DFT results

DFT (r2SCAN) predicts that the hexagonal Ag3 Ca1 Ga2(11-21) surface in P6/mmm, No. 191 has a surface energy of 0.78 J m-2.

r²SCAN+rVV10 predicts that trigonal Cs1 O8 S2 Sc1 in P-3m1, No. 164 has a magnetization M of 0.00 μB per atom.

r²SCAN+U gives triclinic Cu3 O8 Ta2 in P-1, No. 2 a cell volume per atom of 11.5 Å3/atom.

TASK gives Zn2GeSiP4 in I-4 a theoretical band gap of 1.70 eV.